Relaxed structures from a DFT study of interstitial Zn at the Al core of the 90° Shockley partial in AlAs (F-43m)

They can include metastable forms and reference structures, such as a clean host or a free molecule. Learned potentials proposed many of the starting structures, and made any amorphous part.

The defect in the dipole's cell (Al288As288Zn, charge +1, net moment 1 μB), relaxed in r2SCAN:
577
Lattice="19.6482 -19.728 0.0167 22.0094 19.728 -0.0284 0 0 16.0645" pbc="T T T"
As 20.436 -16.851 0.025
Al 22.726 -16.016 0.025
As 15.682 -13.556 0.019
As 22.633 -13.557 0.013
Al 18.006 -12.733 0.017
Al 24.916 -12.691 0.006
As 10.991 -10.27 0.026
As 17.979 -10.268 0.01
Al 20.301 -9.45 0.006
As 20.341 -6.986 0.002
Al 8.605 -6.151 0.02
Al 29.542 -6.215 0.011
As 29.607 -3.752 0
As 36.276 -3.79 -0.004
As 8.505 -3.685 0.021
Al 3.807 -2.87 0.023
Al 1.112 0.421 0.045
Al 7.81 0.452 0.038
As 35.481 2.831 0.021
As 21.208 2.882 -0.01
As 14.475 3.106 -0.005
Al 37.802 3.708 0.001
Al 16.773 3.816 -0.003
As 30.657 6.112 0.031
As 16.782 6.242 0.001
As 23.644 6.175 -0.004
Al 19.083 7.031 -0.003
Al 25.976 6.986 0.001
Al 32.994 6.964 0.006
As 12.16 9.431 -0.013
As 19.077 9.475 0.004
As 26.003 9.451 0.001
Al 14.464 10.231 0.021
Al 21.38 10.292 -0.002
Al 28.33 10.269 0.011
As 21.326 12.747 -0.001
As 28.295 12.738 -0.002
Al 16.722 13.495 -0.003
Al 23.633 13.566 -0.004
As 23.512 16.023 -0.008
Al 18.883 16.832 -0.011
As 3.445 -0.42 0.095
Al 14.223 0.705 0.145
Al 30.65 3.626 0.076
As 14.431 12.67 0.059
Al 31.927 -3.019 0.198
As 32.483 -0.612 0.699
Al 11.402 0.57 1.583
As 34.763 -0.611 1.773
As 12.252 -3.607 1.877
As 28.831 -0.476 1.907
Al 24.38 0.427 1.924
As 10.991 2.951 1.948
As 16.979 -16.843 2.03
Al 19.287 -16.013 2.032
As 19.174 -13.555 2.024
As 26.066 -13.516 1.997
Al 14.479 -12.767 2.028
Al 21.481 -12.734 2.021
As 14.477 -10.281 2.019
As 21.452 -10.275 2.012
As 28.341 -10.278 1.996
Al 16.812 -9.452 2.02
Al 30.655 -9.518 2.008
Al 9.828 -9.416 2.038
Al 23.757 -9.446 2.011
As 30.643 -7.091 2.006
As 16.857 -6.978 2.02
As 23.789 -6.992 2.004
As 9.835 -6.919 2.028
Al 19.196 -6.163 2.011
Al 26.1 -6.188 1.998
Al 12.188 -6.102 1.961
As 5.027 -3.676 2.037
As 19.332 -3.698 2.012
As 26.195 -3.727 1.986
Al 35.147 -3.041 2.021
Al 21.675 -2.861 1.995
Al 28.503 -2.935 1.996
Al 14.685 -2.841 1.975
As 22.024 -0.411 1.979
Al 17.523 0.432 2.009
Al 39.314 0.431 1.998
As 4.226 2.872 2.011
As 17.786 2.885 2.01
As 24.704 2.876 1.984
Al 34.201 3.579 2.024
Al 20.098 3.717 2.006
Al 27.074 3.674 1.992
Al 6.474 3.773 1.987
Al 13.278 3.818 1.996
As 27.148 6.145 2.004
As 34.151 6.08 2.008
As 13.304 6.241 2.009
As 20.189 6.174 2.008
Al 8.712 7.016 1.968
Al 15.621 7.005 2.014
Al 22.502 7.004 2.007
Al 29.493 6.955 2.043
As 15.616 9.441 2.027
As 29.515 9.443 2.02
As 22.527 9.465 2.009
Al 17.914 10.267 2.015
Al 24.845 10.287 2.01
As 17.864 12.716 2.02
As 24.81 12.752 2.008
Al 20.155 13.552 2.008
Al 27.129 13.584 2.011
As 20.032 16.008 2.002
Al 22.317 16.849 1.997
As 21.988 19.303 2.004
Al 32.935 -6.307 2.11
Al 7.345 -2.806 2.067
As 15.198 -0.409 2.058
Al 4.629 0.427 2.077
As 31.766 2.781 2.133
As 32.889 -3.877 2.234
As 7.02 -0.349 2.191
Al 31.069 0.405 2.411
As 11.839 -0.446 3.756
Al 11.173 -2.83 3.947
As 38.107 -0.423 3.943
Al 27.71 0.404 3.884
Al 35.722 0.408 3.934
As 20.442 -16.851 4.038
Al 22.736 -16.02 4.04
As 15.677 -13.568 4.032
As 22.629 -13.566 4.028
Al 18.001 -12.742 4.03
Al 24.922 -12.737 4.024
As 10.993 -10.281 4.039
As 17.979 -10.277 4.023
As 24.884 -10.29 4.017
Al 20.3 -9.457 4.02
Al 27.188 -9.497 4.009
Al 13.317 -9.415 4.021
As 27.183 -7.061 4.008
As 20.342 -6.995 4.014
As 13.339 -6.92 4.001
Al 29.498 -6.341 4.014
Al 22.659 -6.165 4.01
Al 15.696 -6.126 4.021
Al 8.677 -6.031 4.042
As 29.485 -3.926 3.987
As 22.784 -3.706 4
As 15.797 -3.648 4.025
As 8.699 -3.505 4.046
Al 3.784 -2.877 4.036
Al 18.189 -2.854 4.013
Al 25.105 -2.884 3.992
As 3.436 -0.425 4.031
As 25.402 -0.428 3.964
Al 1.11 0.422 4.018
Al 20.912 0.426 4.007
As 28.219 2.831 4.02
As 14.347 2.891 3.986
As 21.221 2.877 4.008
As 35.451 2.856 4.016
As 7.568 3.015 4.006
Al 16.655 3.712 4.013
Al 23.555 3.709 3.998
Al 37.79 3.696 4.001
Al 9.857 3.803 3.998
As 9.867 6.236 3.966
As 16.733 6.162 4.02
As 23.658 6.173 4.008
Al 12.164 7.028 4.015
Al 19.04 6.989 4.015
Al 25.99 6.994 4.011
Al 32.995 6.951 4.024
As 19.056 9.442 4.02
As 12.154 9.456 4.014
As 26.027 9.468 4.013
Al 14.469 10.218 4.043
Al 21.36 10.275 4.017
Al 28.357 10.308 4.023
As 21.312 12.733 4.016
As 28.357 12.799 4.013
Al 16.715 13.515 4.036
Al 23.618 13.557 4.012
As 23.493 16.015 4.006
Al 18.866 16.852 4.001
As 36.265 -3.76 4.063
As 18.551 -0.406 4.052
Al 14.112 0.44 4.071
Al 30.629 3.626 4.132
As 30.65 6.109 4.072
As 14.445 12.646 4.081
Al 31.7 -3.049 4.23
Al 8.036 0.618 4.281
As 31.177 -0.63 4.7
Al 10.35 0.61 5.404
As 28.889 -0.634 5.756
As 16.955 -16.852 6.04
Al 19.27 -16.026 6.043
As 19.164 -13.566 6.04
As 26.065 -13.525 6.042
Al 14.512 -12.73 6.041
Al 21.474 -12.745 6.037
As 14.492 -10.256 6.026
As 21.442 -10.286 6.031
As 28.34 -10.282 6.019
Al 23.747 -9.461 6.023
Al 30.648 -9.5 6.04
Al 9.831 -9.418 6.048
Al 16.824 -9.441 6.028
As 30.635 -7.07 6.044
As 16.865 -6.974 6.017
As 23.77 -7.009 6.02
As 9.84 -6.92 6.044
Al 19.202 -6.162 6.02
Al 26.082 -6.224 6.02
Al 12.187 -6.082 6.029
As 26.149 -3.772 6.007
As 5.003 -3.708 6.031
As 19.337 -3.701 6.011
As 12.249 -3.587 6.035
Al 28.461 -3.051 5.987
Al 21.679 -2.866 6.01
Al 7.309 -2.818 6.041
As 34.781 -0.459 5.977
As 22.027 -0.418 6.007
Al 24.356 0.434 5.989
Al 39.276 0.417 5.97
As 4.218 2.875 6.034
As 10.999 2.931 5.951
As 17.76 2.871 6.02
As 24.689 2.882 6.011
Al 13.278 3.75 6.002
Al 20.08 3.703 6.012
Al 27.047 3.694 6.011
Al 6.482 3.76 6.04
As 13.301 6.191 6.005
As 20.181 6.163 6.019
As 27.141 6.16 6.024
As 34.198 6.155 6.032
Al 8.715 7.008 5.99
Al 15.606 6.989 6.031
Al 22.497 6.992 6.015
As 15.612 9.429 6.049
As 22.522 9.452 6.021
As 29.513 9.456 6.037
Al 17.91 10.259 6.03
Al 24.84 10.273 6.02
As 17.866 12.707 6.037
As 24.799 12.735 6.016
Al 20.151 13.561 6.021
Al 27.117 13.562 6.016
As 20.026 16.021 6.013
Al 22.314 16.857 6.01
As 21.989 19.315 5.988
Al 32.935 -6.29 6.097
Al 35.096 -2.918 6.054
Al 14.663 -2.803 6.059
As 6.745 -0.414 6.1
Al 4.469 0.416 6.069
Al 17.393 0.426 6.065
As 31.938 2.839 6.141
Al 34.274 3.685 6.06
Al 29.484 6.974 6.063
As 32.885 -3.862 6.169
As 15.005 -0.354 6.186
Al 32.511 0.438 6.424
As 10.212 -0.419 7.687
Al 10.828 -2.803 7.942
As 25.562 -0.424 7.934
Al 27.96 0.403 7.896
As 22.632 -13.564 8.046
Al 18.001 -12.736 8.049
Al 24.918 -12.705 8.037
As 17.976 -10.269 8.041
As 24.892 -10.261 8.034
Al 20.298 -9.451 8.038
Al 27.204 -9.478 8.031
Al 13.324 -9.438 8.039
As 13.367 -6.959 8.015
As 20.338 -6.987 8.033
As 27.211 -7.031 8.032
Al 15.717 -6.154 8.031
Al 22.658 -6.162 8.029
Al 29.515 -6.243 8.047
As 29.553 -3.798 8.033
As 36.247 -3.76 8.049
As 15.852 -3.693 8.021
As 22.79 -3.698 8.021
Al 3.803 -2.871 8.047
Al 18.216 -2.87 8.025
Al 25.117 -2.869 8.012
As 18.59 -0.427 8.013
As 38.232 -0.426 8.002
Al 20.912 0.427 8.003
Al 35.89 0.362 8.016
As 28.256 2.848 7.993
As 7.634 2.878 8.016
As 21.21 2.877 8.021
As 14.42 3.014 8.021
Al 23.543 3.713 8.018
Al 37.785 3.697 8.033
Al 9.883 3.772 7.955
Al 16.706 3.77 8.029
As 9.864 6.207 7.99
As 16.764 6.207 8.035
As 23.645 6.171 8.027
Al 12.167 6.998 8.011
Al 19.063 7.014 8.029
Al 25.977 6.983 8.033
Al 32.996 6.958 8.046
As 12.158 9.429 8.019
As 26.004 9.448 8.033
As 19.069 9.462 8.036
Al 21.371 10.288 8.028
Al 28.331 10.269 8.045
As 21.32 12.745 8.028
As 28.298 12.738 8.031
Al 16.705 13.523 8.037
Al 23.627 13.565 8.024
As 23.506 16.023 8.016
Al 18.86 16.844 8.022
As 20.432 -16.855 8.052
Al 22.725 -16.022 8.052
As 15.679 -13.563 8.052
As 10.992 -10.274 8.06
Al 8.606 -6.14 8.053
As 8.513 -3.68 8.054
As 3.428 -0.423 8.1
Al 1.09 0.416 8.051
Al 7.924 0.408 8.06
As 35.469 2.824 8.051
Al 30.652 3.619 8.116
As 30.659 6.108 8.067
Al 14.46 10.237 8.055
As 14.423 12.676 8.096
Al 31.843 -3.008 8.205
Al 13.992 0.617 8.275
As 32.246 -0.64 8.571
Al 11.664 0.591 9.371
As 12.259 -3.578 9.892
As 10.998 2.915 9.942
As 26.072 -13.527 10.03
Al 21.479 -12.736 10.049
As 21.449 -10.277 10.044
As 28.347 -10.296 10.037
Al 30.656 -9.515 10.038
Al 23.753 -9.449 10.043
As 30.645 -7.088 10.04
As 23.782 -6.994 10.038
Al 19.195 -6.163 10.043
Al 26.093 -6.192 10.034
Al 12.19 -6.072 9.989
As 19.333 -3.699 10.041
As 26.183 -3.732 10.026
Al 21.677 -2.861 10.027
Al 28.489 -2.938 10.033
Al 14.706 -2.824 10.011
As 28.802 -0.479 9.982
As 34.749 -0.518 9.968
As 22.038 -0.412 10.001
Al 17.564 0.419 10.049
Al 24.392 0.423 9.952
Al 39.319 0.422 10.02
As 4.227 2.87 10.041
As 17.785 2.876 10.032
As 24.71 2.874 10.014
Al 20.092 3.714 10.032
Al 27.08 3.672 10.023
Al 6.482 3.76 9.99
Al 13.256 3.815 9.999
As 27.152 6.144 10.035
As 34.153 6.068 10.045
As 13.308 6.241 10.033
As 20.189 6.171 10.036
Al 8.725 6.993 10.004
Al 15.618 7.006 10.04
Al 22.501 7.003 10.035
As 22.526 9.463 10.038
Al 17.912 10.271 10.043
Al 24.843 10.286 10.039
As 17.862 12.72 10.044
As 24.807 12.751 10.036
Al 20.152 13.556 10.036
Al 27.126 13.582 10.039
As 20.03 16.01 10.025
Al 22.314 16.848 10.022
As 21.993 19.303 10.022
As 16.974 -16.848 10.06
Al 19.28 -16.017 10.059
As 19.172 -13.558 10.054
Al 14.477 -12.771 10.061
As 14.477 -10.283 10.052
Al 16.811 -9.452 10.051
Al 9.831 -9.41 10.07
As 16.856 -6.979 10.05
As 9.841 -6.911 10.059
Al 32.929 -6.263 10.137
As 5.022 -3.68 10.064
Al 35.138 -2.919 10.07
Al 7.343 -2.817 10.091
As 15.286 -0.426 10.077
Al 4.609 0.422 10.081
Al 34.211 3.558 10.068
Al 29.498 6.952 10.078
As 15.616 9.443 10.057
As 29.519 9.442 10.054
As 32.888 -3.832 10.239
As 6.989 -0.365 10.178
As 31.776 2.758 10.165
Al 31.073 0.374 10.411
As 11.822 -0.403 11.714
Al 27.688 0.411 11.934
Al 35.866 0.402 11.938
Al 9.866 3.746 11.932
Al 24.921 -12.736 12.046
As 24.886 -10.289 12.047
Al 27.191 -9.498 12.04
As 27.187 -7.061 12.042
As 20.342 -6.993 12.048
As 13.339 -6.914 12.027
Al 29.502 -6.334 12.044
Al 22.658 -6.162 12.044
As 29.494 -3.919 12.022
As 22.782 -3.704 12.037
Al 18.198 -2.855 12.046
Al 25.102 -2.882 12.031
Al 11.189 -2.787 11.959
As 25.387 -0.426 12.009
As 38.223 -0.418 12.029
Al 1.111 0.421 12.04
Al 14.126 0.416 12.035
Al 20.952 0.428 12.038
As 14.348 2.881 11.993
As 21.23 2.881 12.033
As 7.561 3.02 12.044
Al 16.656 3.708 12.029
Al 23.561 3.713 12.025
Al 37.799 3.702 12.037
As 9.882 6.188 12.017
As 16.736 6.161 12.045
As 23.661 6.177 12.037
Al 12.168 7.029 12.031
Al 19.043 6.988 12.041
Al 25.992 6.999 12.039
As 19.058 9.441 12.046
As 12.153 9.457 12.045
As 26.028 9.473 12.043
Al 21.362 10.275 12.045
As 21.313 12.732 12.043
As 28.359 12.803 12.042
Al 23.618 13.556 12.041
As 23.491 16.013 12.033
Al 18.885 16.855 12.036
As 20.438 -16.852 12.067
Al 22.731 -16.02 12.064
As 15.686 -13.562 12.064
As 22.628 -13.566 12.058
Al 18.007 -12.737 12.06
As 10.994 -10.281 12.071
As 17.982 -10.274 12.055
Al 20.301 -9.454 12.052
Al 13.317 -9.412 12.05
Al 15.7 -6.132 12.056
Al 8.68 -6.024 12.069
As 36.281 -3.757 12.07
As 15.808 -3.659 12.058
As 8.707 -3.495 12.073
Al 3.78 -2.88 12.061
As 3.433 -0.426 12.05
As 18.615 -0.414 12.077
As 28.22 2.834 12.057
As 35.478 2.851 12.062
As 30.656 6.096 12.107
Al 32.997 6.949 12.053
Al 14.467 10.23 12.067
Al 28.359 10.312 12.052
As 14.444 12.662 12.102
Al 16.72 13.524 12.06
Al 30.639 3.605 12.16
Al 31.713 -3.038 12.251
Al 7.885 0.612 12.267
As 31.208 -0.621 12.774
Al 10.228 0.562 13.265
As 28.899 -0.619 13.792
As 28.346 -10.285 14.048
Al 26.088 -6.214 14.05
As 26.164 -3.764 14.043
As 19.339 -3.702 14.047
Al 28.476 -3.035 14.018
Al 21.68 -2.864 14.047
As 34.858 -0.468 13.967
Al 24.348 0.441 14.031
Al 39.357 0.428 14.023
As 11.03 2.931 14.007
As 17.775 2.886 14.042
As 24.688 2.888 14.044
Al 20.096 3.711 14.037
Al 27.045 3.704 14.039
Al 13.342 3.796 14.001
As 13.31 6.222 14.033
As 20.188 6.17 14.048
Al 8.717 7.002 14.017
Al 22.503 6.996 14.044
As 24.798 12.737 14.048
Al 27.116 13.56 14.045
As 20.044 16.014 14.045
Al 22.329 16.854 14.047
As 22.048 19.315 14.043
As 16.969 -16.848 14.079
Al 19.279 -16.02 14.077
As 19.169 -13.56 14.072
As 26.061 -13.512 14.073
Al 14.515 -12.727 14.069
Al 21.478 -12.739 14.068
As 14.494 -10.253 14.055
As 21.445 -10.281 14.063
Al 23.75 -9.455 14.053
Al 30.652 -9.495 14.071
Al 9.832 -9.416 14.076
Al 16.826 -9.443 14.062
As 30.645 -7.062 14.074
As 16.868 -6.976 14.053
As 23.776 -7.003 14.053
As 9.841 -6.915 14.073
Al 32.947 -6.283 14.125
Al 19.204 -6.162 14.055
Al 12.19 -6.082 14.056
As 4.996 -3.71 14.063
As 12.256 -3.578 14.052
Al 35.137 -2.93 14.063
Al 7.304 -2.837 14.061
Al 14.68 -2.817 14.087
As 6.705 -0.429 14.137
As 15.087 -0.364 14.141
As 22.029 -0.415 14.055
Al 4.431 0.416 14.101
Al 17.467 0.438 14.066
As 4.21 2.878 14.065
Al 34.294 3.69 14.083
Al 6.465 3.778 14.07
As 27.139 6.168 14.055
As 34.201 6.158 14.064
Al 15.624 7.004 14.052
Al 29.485 6.975 14.088
As 15.616 9.441 14.073
As 22.524 9.456 14.051
As 29.514 9.458 14.066
Al 17.918 10.258 14.055
Al 24.842 10.275 14.051
As 17.876 12.703 14.056
Al 20.161 13.557 14.053
As 32.913 -3.847 14.194
As 31.959 2.826 14.186
Al 32.626 0.441 14.466
Zn 12.015 0.935 15.198
As 10.088 -0.498 15.76
Al 27.94 0.417 15.913
Al 35.965 0.391 15.947
As 13.368 -6.961 16.044
Al 10.847 -2.89 15.985
Al 25.119 -2.865 16.042
As 25.553 -0.419 15.971
As 38.276 -0.432 16.036
Al 20.907 0.432 16.046
As 7.62 2.908 16.05
As 28.251 2.857 16.023
Al 9.87 3.786 16.021
As 9.867 6.214 16.023
Al 12.172 7.001 16.049
As 24.899 -10.247 16.064
Al 27.211 -9.458 16.055
Al 13.326 -9.44 16.068
As 27.232 -7.006 16.059
Al 15.718 -6.158 16.065
Al 22.662 -6.16 16.062
As 15.853 -3.691 16.059
As 22.793 -3.697 16.055
Al 18.22 -2.87 16.059
As 18.579 -0.423 16.057
Al 23.542 3.717 16.051
